Computed values

- cleavage of the Si–O bond in the oxynitride cluster model Si(NH₂)₃–OSiH₃ of silicon oxynitride by F⁻ and NH₄⁺ in water, 3 further explicit waters, etchant at 1 mol/L, its parts already together, associative path: ωB97M-V/SMD//B3LYP-D4 (remark: this method missed its lab check; probably overstates the barrier, as another protonated group would leave first) gas-phase electronic contribution to ΔG‡ at 25 °C 152.4 kJ/mol, continuum solvation term of the activation Gibbs energy ΔG‡ at 25 °C -76.9 kJ/mol, zero-point correction to the Gibbs free energy barrier at 25 °C -6.3 kJ/mol, ΔH‡_thermal (25 °C, excl. ZPE) -0.4 kJ/mol, contribution of the entropy of activation to ΔG‡ at 25 °C (−TΔS‡) 0.8 kJ/mol